Calculated properties

compound	case	method	remark	clamped-ion permittivity ε$_{∞}$,a	bb component of the electronic dielectric tensor	electronic (ion-clamped) permittivity along c
rutile TiO$_{2}$ with 2 Al_Ti and 1 V_O per 8-f.u. cell	lowest arrangement found, (100) film at 0% biaxial strain, space group Cm, the ideal rutile cell's axes	DFT-PBEsol	the same calculation in PBEsol on the r2SCAN+rVV10 structure missed its lab check	5.50	5.51	6.46
anatase TiO2 with 1 Ba for Ti and 2 F for O in 8 formula units	lowest arrangement found, stress-free, space group P-42m, the ideal anatase cell's axes a ≤ b	DFT (LDA)	the same calculation in PBEsol on the r2SCAN+rVV10 structure missed its lab check	5.61	5.61	5.42
RP-phase Sr$_{4}$Hf$_{3}$O$_{10}$	stress-free, space group P21/c, the ideal Ruddlesden-Popper cell's axes a ≤ b	DFT (LDA)	the same calculation in PBEsol on the r2SCAN+rVV10 structure missed its lab check; the Ruddlesden-Popper cell can't hold tilts that may lower it	4.30	4.30	4.27
(Al + Sb)-doped rutile TiO$_{2}$ (8-f.u. cell, Ti sites substituted with 4 Al and 4 Sb)	lowest arrangement found, stress-free, space group P-421m, the ideal rutile cell's axes a ≤ b	DFT-PBEsol	the same calculation in PBEsol on the r2SCAN+rVV10 structure missed its lab check	4.09	4.09	4.34
rutile TiO2 with 2 Sc for Ti and 1 O vacancy in 8 formula units	lowest arrangement found, (101) film clamped to the lattice of SnO2, space group P1, the ideal rutile cell's axes	DFT-PBEsol	the same calculation in PBEsol on the r2SCAN+rVV10 structure missed its lab check	5.56	5.58	6.38
perovskite-type SrTiO$_{3}$ in which zirconium replaces 5 of the titanium atoms in 8 formula units	one quasi-random cell, stress-free, space group P1, pseudocubic axes a ≤ b ≤ c	DFT-PBEsol	the same calculation in PBEsol on the r2SCAN+rVV10 structure missed its lab check	5.00	5.13	5.01
TiO$_{2}$ in the rutile structure with Sn occupying 5 of the Ti sites in 8 formula units	one quasi-random cell, stress-free, space group Imm2, the ideal rutile cell's axes a ≤ b	DFT-PBEsol	the same calculation in PBEsol on the r2SCAN+rVV10 structure missed its lab check	5.17	5.17	6.01
a (001) superlattice of rock-salt MgO and BeO	3 and 1 cation planes in turn, stress-free, space group Pmc21, pseudocubic axes a ≤ b	DFT (LDA)	the same calculation in PBEsol on the r2SCAN+rVV10 structure missed its lab check; functionals give different space groups	3.14	3.14	3.21
rutile TiO2 with 2 Sc for Ti and 1 O vacancy in 8 formula units	lowest arrangement found, (110) film clamped to the lattice of MoO2, space group Cm, the ideal rutile cell's axes a ≤ b	DFT-PBEsol	the same calculation in PBEsol on the r2SCAN+rVV10 structure missed its lab check; for one orientation of the dopants	5.07	5.02	5.90
anatase TiO$_{2}$ with 1 Ti replaced by Hf in a supercell of 8 formula units	(001) film at +2% biaxial strain, space group P2, the ideal anatase cell's axes a ≤ b	DFT (LDA)	the same calculation in PBEsol on the r2SCAN+rVV10 structure missed its lab check	6.49	6.49	6.02
anatase TiO2 with 2 Lu for Ti and 1 O vacancy in 16 formula units	lowest arrangement found, stress-free, space group Pm, the ideal anatase cell's axes a ≤ b	DFT (LDA)	the same calculation in PBEsol on the r2SCAN+rVV10 structure missed its lab check	6.25	5.99	5.65
Ruddlesden-Popper phase Sr$_{4}$Ti$_{3}$O$_{10}$ with 1 Sn substituted for Ti in a cell of 2 formula units	stress-free, space group C2/m, the ideal Ruddlesden-Popper cell's axes a ≤ b	DFT-PBEsol	the same calculation in PBEsol on the r2SCAN+rVV10 structure missed its lab check	5.36	5.36	5.21